crystal & symmetry & system & theory & remark & result \\
\hline
PtTiGe & P4/nmm & (001) biaxial strain, ε = +1.5% & PET-OMAD-S (machine-learned potential) & - & strain energy E$_s$ 4.173 meV per atom; half-trace of the in-plane stress tensor (compression negative) 2.595 GPa \\
La$_2$MgSiO$_6$ & R-3 & (0001) biaxial strain, ε = -2.4% & PET-OMat-S (machine-learned potential) & - & strain energy E$_s$ 14.46 meV per atom; half-trace of the in-plane stress tensor (compression negative) -8.874 GPa \\
Sn$_3$Ge$_3$Se$_5$Te & P4mm & +1.6% equibiaxial strain in (001), other strain components zero & GGA-PBEsol & - & strain energy E$_s$ 5.715 meV per atom; half-trace of the in-plane stress tensor (compression negative) 2.335 GPa \\
ordered Sr$_{2.5}$Ca$_{0.5}$Cd$_2$ & P4/mmm & (001) biaxial strain, ε = -2% & SevenNet-0 (machine-learned potential) & - & strain energy E$_s$ 1.869 meV per atom; half-trace of the in-plane stress tensor (compression negative) -0.477 GPa \\
ZrNa$_2$SeO$_6$ & R-3 & +2% equibiaxial strain in (0001), other strain components zero & PET-OMat-S (machine-learned potential) & - & strain energy E$_s$ 9.222 meV per atom; half-trace of the in-plane stress tensor (compression negative) 6.163 GPa \\
Pt$_2$Co & I4/mmm & +2% equibiaxial strain in (001), other strain components zero & MACE-MPA-0 (machine-learned potential) & - & strain energy E$_s$ 18.78 meV per atom; half-trace of the in-plane stress tensor (compression negative) 9.907 GPa \\
Ti4CoCu8Al3 & P4/mmm & -1.6% biaxial strain in the (001) plane & PET-OMat-S (machine-learned potential) & - & strain energy E$_s$ 1.048 meV per atom; half-trace of the in-plane stress tensor (compression negative) -0.730 GPa \\
Al$_2$Zn$_3$S$_5$Se & R3 & (0001) biaxial strain, ε = +2% & PET-OMat-S (machine-learned potential) & - & strain energy E$_s$ 5.363 meV per atom; half-trace of the in-plane stress tensor (compression negative) 1.911 GPa \\
SrPbGeSe4 & Ama2 & +3.6% shear strain between [100] and [010] & PET-OMat-S (machine-learned potential) & - & strain energy E$_s$ -0.060 meV per atom; shear stress 0.172 GPa \\
HfSnS2Te2 & Imma & +2.4% biaxial strain in the (001) plane & PET-MAD-S 1.6 (machine-learned potential) & - & strain energy E$_s$ 5.754 meV per atom; half-trace of the in-plane stress tensor (compression negative) 1.369 GPa \\
NbRuCo4 & F-43m & -0.75% biaxial strain in the (111) plane & MACE-MPA-0 (machine-learned potential) & - & strain energy E$_s$ 1.660 meV per atom; half-trace of the in-plane stress tensor (compression negative) -2.905 GPa \\
In4AlP4Sb & Imm2 & -1.5% biaxial strain in the (001) plane & LAK & - & strain energy E$_s$ 3.970 meV per atom; half-trace of the in-plane stress tensor (compression negative) -1.504 GPa \\
GaIn$_5$N$_2$As$_4$ & Cm & -3% equibiaxial strain in (010), other strain components zero & GAM & - & strain energy E$_s$ 19.27 meV per atom; half-trace of the in-plane stress tensor (compression negative) -4.234 GPa \\
NaZn4As3 & R-3m & +0.8% uniaxial strain along [11-20] & r²SCAN & - & strain energy E$_s$ 0.375 meV per atom; applied uniaxial stress (σ > 0 for tension) 0.848 GPa \\
Mn$_4$N & Pm-3m & (110) biaxial strain, ε = -1.5% & DFT-LDA & - & strain energy E$_s$ 8.470 meV per atom; half-trace of the in-plane stress tensor (compression negative) -9.683 GPa \\
SnAg$_4$SiS$_2$Te$_4$ & Cm & +3.6% strain along the [010] axis, no transverse cell relaxation & SevenNet-l3i5 (machine-learned potential) & doubtful: it relaxed to a cell whose proportions differ from the given one's by over 8% & strain energy E$_s$ 4.617 meV per atom; applied uniaxial stress (σ > 0 for tension) 1.418 GPa \\
La2AsN & P4/mmm & +2.4% uniaxial strain along [110], other dimensions held & PBEsol+D3 & - & strain energy E$_s$ 7.241 meV per atom; applied uniaxial stress (σ > 0 for tension) 4.070 GPa \\
Si & Pm-3m & (001) biaxial strain, ε = +1.5% & GGA-PBEsol & doubtful: the k-mesh, or the interpolation on it, may be too coarse & strain energy E$_s$ 7.280 meV per atom; half-trace of the in-plane stress tensor (compression negative) 4.165 GPa \\
Ca4Ag3Ge & R-3m & +1.6% uniaxial strain along [11-20], other dimensions held & SevenNet-l3i5 (machine-learned potential) & - & strain energy E$_s$ 1.270 meV per atom; applied uniaxial stress (σ > 0 for tension) 0.983 GPa \\
Ba2Cu2AsSbF2 & P4mm & +1.2% biaxial strain in the (001) plane & PET-MAD-S 1.6 (machine-learned potential) & - & strain energy E$_s$ 0.994 meV per atom; half-trace of the in-plane stress tensor (compression negative) 0.554 GPa \\
CaOF & C2/m & (001) biaxial strain, ε = +2.4% & PBEsol+D3(BJ)-ATM & - & strain energy E$_s$ 6.375 meV per atom; half-trace of the in-plane stress tensor (compression negative) 3.272 GPa \\
Cu$_2$AgNi & P2/m & (100) biaxial strain, ε = +1% & EAM (force field) & - & strain energy E$_s$ 1.315 meV per atom; half-trace of the in-plane stress tensor (compression negative) 1.541 GPa \\
ordered InAs$_{0.5}$P$_{0.5}$ & P4/mmm & shear strain of +1.5% between the [001] and [110] directions & GFN1-xTB (tight binding) & - & strain energy E$_s$ 0.114 meV per atom; shear stress 0.145 GPa \\
Hg$_3$Cd$_2$S$_2$Se$_3$ & Cm & (100) biaxial strain, ε = -3.6% & Stillinger-Weber (force field) & - & strain energy E$_s$ 22.66 meV per atom; half-trace of the in-plane stress tensor (compression negative) -3.827 GPa \\
Ga & R-3m & -1.5% biaxial strain in the (0001) plane & PET-MAD-S 1.6 (machine-learned potential) & - & strain energy E$_s$ 3.484 meV per atom; half-trace of the in-plane stress tensor (compression negative) -1.786 GPa \\
Sn$_2$PbS$_3$ & P-3m1 & uniaxial strain ∥ [1-100]: -2.25% & GGA-PBEsol & - & strain energy E$_s$ 2.509 meV per atom; applied uniaxial stress (σ > 0 for tension) -1.377 GPa \\
NiCo$_2$HfSi$_5$ & P3m1 & uniaxial strain ∥ [0001]: +1.6% & GFN1-xTB (tight binding) & - & strain energy E$_s$ 1.291 meV per atom; applied uniaxial stress (σ > 0 for tension) 1.632 GPa \\
Ga$_5$InAg & P4/mmm & (110) biaxial strain, ε = +2.4% & HSE & doubtful & strain energy E$_s$ 2.777 meV per atom \\
Pt6AgAu & P4/mmm & +3% biaxial strain in the (001) plane & EAM (force field) & - & strain energy E$_s$ 13.63 meV per atom; half-trace of the in-plane stress tensor (compression negative) 4.218 GPa \\
M'-TaYO$_4$ & - & shear strain of +3.6% between the [100] and [010] directions & r²SCAN & - & strain energy E$_s$ 3.679 meV per atom; shear stress 2.660 GPa \\
Pb3 S1 Se1 Te1 & C2/m & (100) plane strained biaxially by +1.2% & r2SCAN+rVV10 & - & strain energy E$_s$ 1.734 meV per atom; half-trace of the in-plane stress tensor (compression negative) 0.770 GPa \\
C6F8O4 & P-1 & +1.5% uniaxial strain along [100] & rVV10 & - & strain energy E$_s$ 0.153 meV per atom; applied uniaxial stress (σ > 0 for tension) 0.268 GPa \\